Formula	Space group	Theory	Remark	Result
Zn3BeO4	I-42m	r²SCAN	signs depend on the cell's orientation	ionic contribution to the electro-optic coefficient r63 -0.67 pm/V; ionic contribution to the electro-optic coefficient r41 -0.58 pm/V
Ag2AlSbTe4	I-4	r2SCAN and r2SCAN+rVV10	signs depend on the cell's orientation	ionic contribution to the electro-optic coefficient r63 -0.82 pm/V; ionic contribution to the electro-optic coefficient r13 0.11 pm/V; ionic contribution to the electro-optic coefficient r51 0.36 pm/V; ionic contribution to the electro-optic coefficient r41 -3.06 pm/V
Cs₃B₆H₁₂Se₄Br	P6₃mc, no. 186	r²SCAN	signs depend on the cell's orientation	ionic contribution to the electro-optic coefficient r33 1.29 pm/V; ionic contribution to the electro-optic coefficient r13 -0.55 pm/V; ionic contribution to the electro-optic coefficient r51 -0.43 pm/V
GaAl4Sb5	Imm2	r2SCAN and r2SCAN+rVV10	signs depend on the cell's orientation	ionic contribution to the electro-optic coefficient r13 0.60 pm/V; ionic contribution to the electro-optic coefficient r51 0.66 pm/V; ionic contribution to the electro-optic coefficient r42 -0.64 pm/V; ionic contribution to the electro-optic coefficient r23 -0.65 pm/V; ionic contribution to the electro-optic coefficient r33 -0.04 pm/V
wurtzite CdS	P63mc	r2SCAN and r2SCAN+rVV10	signs depend on the cell's orientation	ionic contribution to the electro-optic coefficient r33 -1.32 pm/V; ionic contribution to the electro-optic coefficient r13 0.69 pm/V; ionic contribution to the electro-optic coefficient r51 0.60 pm/V
Ba₂Ga₂SiO₇	P2₁, no. 4	r²SCAN	signs depend on the cell's orientation	ionic contribution to the electro-optic coefficient r32 0.37 pm/V; ionic contribution to the electro-optic coefficient r52 0.35 pm/V; ionic contribution to the electro-optic coefficient r63 0.34 pm/V; ionic contribution to the electro-optic coefficient r41 -0.16 pm/V; ionic contribution to the electro-optic coefficient r22 -0.24 pm/V; ionic contribution to the electro-optic coefficient r61 0.03 pm/V
Cd2SnGeP4	I-4	r²SCAN	signs depend on the cell's orientation	ionic contribution to the electro-optic coefficient r63 0.42 pm/V; ionic contribution to the electro-optic coefficient r41 0.40 pm/V; ionic contribution to the electro-optic coefficient r51 -0.02 pm/V; ionic contribution to the electro-optic coefficient r13 -0.08 pm/V
TaSb3O8	Pc	r²SCAN	signs depend on the cell's orientation	ionic contribution to the electro-optic coefficient r23 -3.66 pm/V; ionic contribution to the electro-optic coefficient r13 3.46 pm/V; ionic contribution to the electro-optic coefficient r53 3.08 pm/V; ionic contribution to the electro-optic coefficient r42 -2.25 pm/V; ionic contribution to the electro-optic coefficient r51 1.63 pm/V; ionic contribution to the electro-optic coefficient r62 1.03 pm/V
Na₂TiF₆	P321, no. 150	r²SCAN	signs depend on the cell's orientation	ionic contribution to the electro-optic coefficient r41 0.23 pm/V; ionic contribution to the electro-optic coefficient r11 0.08 pm/V
BaBi₂SnS₆	R3, no. 146	r2SCAN and r2SCAN+rVV10	signs depend on the cell's orientation	ionic contribution to the electro-optic coefficient r33 9.14 pm/V; ionic contribution to the electro-optic coefficient r41 -5.02 pm/V; ionic contribution to the electro-optic coefficient r11 -4.57 pm/V; ionic contribution to the electro-optic coefficient r51 1.63 pm/V; ionic contribution to the electro-optic coefficient r13 0.25 pm/V; ionic contribution to the electro-optic coefficient r22 -1.82 pm/V
CaSn₃S₄	Pm, no. 6	r2SCAN and r2SCAN+rVV10	signs depend on the cell's orientation	ionic contribution to the electro-optic coefficient r62 -8.92 pm/V; ionic contribution to the electro-optic coefficient r11 -8.03 pm/V; ionic contribution to the electro-optic coefficient r53 -3.50 pm/V; ionic contribution to the electro-optic coefficient r21 -3.42 pm/V; ionic contribution to the electro-optic coefficient r51 1.33 pm/V; ionic contribution to the electro-optic coefficient r33 5.46 pm/V
CaIn2SnO6	R3	r²SCAN	signs depend on the cell's orientation	ionic contribution to the electro-optic coefficient r33 -1.00 pm/V; ionic contribution to the electro-optic coefficient r13 -0.59 pm/V; ionic contribution to the electro-optic coefficient r11 -0.14 pm/V; ionic contribution to the electro-optic coefficient r51 0.13 pm/V; ionic contribution to the electro-optic coefficient r41 0.02 pm/V; ionic contribution to the electro-optic coefficient r22 0.05 pm/V
Ag₄CdGe₂S₇	Cc, no. 9	r²SCAN	signs depend on the cell's orientation	ionic contribution to the electro-optic coefficient r13 -1.42 pm/V; ionic contribution to the electro-optic coefficient r21 1.84 pm/V; ionic contribution to the electro-optic coefficient r51 -1.26 pm/V; ionic contribution to the electro-optic coefficient r33 1.10 pm/V; ionic contribution to the electro-optic coefficient r62 0.98 pm/V; ionic contribution to the electro-optic coefficient r11 0.98 pm/V
Mg₂ZnMoN₄	I4̄2m, no. 121	r²SCAN	signs depend on the cell's orientation	ionic contribution to the electro-optic coefficient r41 0.35 pm/V; ionic contribution to the electro-optic coefficient r63 -0.03 pm/V
MgSiP₂	Pna2₁, no. 33	r²SCAN	signs depend on the cell's orientation	ionic contribution to the electro-optic coefficient r33 0.56 pm/V; ionic contribution to the electro-optic coefficient r42 0.02 pm/V; ionic contribution to the electro-optic coefficient r23 -0.16 pm/V; ionic contribution to the electro-optic coefficient r51 -0.15 pm/V; ionic contribution to the electro-optic coefficient r13 -0.23 pm/V
alpha-Hg₃S₂Cl₂	I2₁3, no. 199	r2SCAN and r2SCAN+rVV10	signs depend on the cell's orientation	ionic contribution to the electro-optic coefficient r41 2.46 pm/V